{"formula": "orthorhombic Pd8Sc2Si3As2", "sg": "Cmce", "xc": "DFT-r2SCAN", "shear modulus [GPa]": 53, "Young's modulus [GPa]": 141}
{"formula": "Ra2BaLaPd4", "sg": "Pm", "xc": "DFT-r2SCAN", "shear modulus [GPa]": 14, "Young's modulus [GPa]": 37}
{"formula": "Si4P2S5", "sg": "P42/mcm", "xc": "DFT-r2SCAN", "shear modulus [GPa]": 5, "Young's modulus [GPa]": 13}
{"formula": "monoclinic Zn3Rb2O4", "sg": "C2/c", "xc": "DFT-r2SCAN", "shear modulus [GPa]": 31, "Young's modulus [GPa]": 80}
{"formula": "CaB6", "sg": "Pm-3m", "xc": "r2SCAN+rVV10", "shear modulus [GPa]": 92, "Young's modulus [GPa]": 232, "observed": "Young's modulus 451.11 GPa (293 K)"}
{"formula": "rhombohedral BaAl2O7B2", "sg": "R32", "xc": "DFT-r2SCAN", "shear modulus [GPa]": 29, "Young's modulus [GPa]": 80}
{"formula": "orthorhombic AlSeI", "sg": "Pnma", "xc": "r2SCAN+rVV10", "shear modulus [GPa]": 13, "Young's modulus [GPa]": 31}
{"formula": "Sn(BF4)2", "sg": "C2/m", "xc": "r2SCAN+rVV10", "shear modulus [GPa]": 13, "Young's modulus [GPa]": 36}
{"formula": "Cd3Te2Br2", "sg": "P-4m2", "xc": "r2SCAN+rVV10", "shear modulus [GPa]": 8, "Young's modulus [GPa]": 22}
{"formula": "CsRbHf4Zr4N10", "sg": "P2/m", "xc": "r2SCAN+rVV10", "shear modulus [GPa]": 99, "Young's modulus [GPa]": 249}
{"formula": "rhombohedral ordered NiGe0.5Si1.5", "sg": "R-3m", "xc": "DFT-r2SCAN", "shear modulus [GPa]": 54, "Young's modulus [GPa]": 145}
{"formula": "LiNb8O10", "sg": "Pmmm", "xc": "DFT-r2SCAN", "shear modulus [GPa]": 118, "Young's modulus [GPa]": 303}
{"formula": "rhombohedral Ga10Ir2La5SrBa2", "sg": "R-3m", "xc": "r2SCAN+rVV10", "shear modulus [GPa]": 17, "Young's modulus [GPa]": 45}
{"formula": "tetragonal ZnCd2Li6Si3Se12", "sg": "I-4", "xc": "r2SCAN+rVV10", "shear modulus [GPa]": 16, "Young's modulus [GPa]": 43}
{"formula": "monoclinic AuSbO4", "sg": "P2/m", "xc": "r2SCAN+rVV10", "shear modulus [GPa]": 40, "Young's modulus [GPa]": 101}
{"formula": "cubic SrNa6Br8", "sg": "Fm-3m", "xc": "r2SCAN+rVV10", "shear modulus [GPa]": 12, "Young's modulus [GPa]": 30}